First-principles data

crystal	system	functional	remark	harm. freq. [1/cm]
α-cristobalite SiO2(101) with 4.9 single silanols per nm²	band of the O-H stretch of weakly hydrogen-bonded OH bonded to Si (the lower in wavenumber of 2 such; one mode per cell) at the reacting site before the step O-HfBr3* + NH3 → O-HfBr2(NH2)* + HBr (earlier: HfBr4 binds at O-H and loses Br as HBr), 1.6 nm² cell	DFT (PBEsol)	such values missed their lab check in r2SCAN+rVV10	3428